First-principles data

Ir | hybrid DFT (HSE06) | elastic constant C33 678 GPa | elastic constant C44 306 GPa | elastic constant C66 306 GPa [measured: C44 = 256 GPa (fcc, 298 K)]